| Compound | Symmetry | System | Theory | Result |
|---|---|---|---|---|
| SrPbSn2O6 | R3 | under uniaxial strain of +0.8% in the [0001] direction | DFT (PBEsol) | lowest optical-branch frequency at the BZ center (negative for an imaginary mode) 88.17 cm⁻¹; average electronic part of the relative permittivity 4.757; orientationally averaged refractive index in the long-wavelength limit 2.181; birefringence (ne − no) -0.014 |
| TiPdAu | I4mm | under biaxial strain of -1.5% in the (110) plane, other dimensions fixed | r2SCAN meta-GGA | lowest optical-branch frequency at the BZ center (negative for an imaginary mode) 135.3 cm⁻¹ |
| TiNbAl6 | Cmmm | - | MACE-MPA-0 (machine-learned potential) | lowest optical-branch frequency at the BZ center (negative for an imaginary mode) 149.5 cm⁻¹ |
| Ba2SrO3 | Immm | under uniaxial strain of +3% in the [010] direction | DFT (PBEsol) | lowest optical-branch frequency at the BZ center (negative for an imaginary mode) -88.45 cm⁻¹; average electronic part of the relative permittivity 4.167; orientationally averaged refractive index in the long-wavelength limit 2.041 |